Simulation summary

Crystal, System, Theory, Remark, Harmonic frequency [cm⁻¹]
low-cristobalite SiO2(101) (single-silanol coverage: 4.9 nm⁻²), "band of the Mo-H stretch of MoH bonded to two N and O (one mode per cell) at the reacting site after the step O-Mo(NMe2)3* → O-MoH(NMe2)2* + MeN=CH2 (earlier: Mo(NMe2)4 binds at O-H and loses NMe2 as HNMe2), in-plane cell area of 1.6 nm²", rev-vdW-DF2, such values missed their lab check in r2SCAN+rVV10; the product may have lower forms, 1767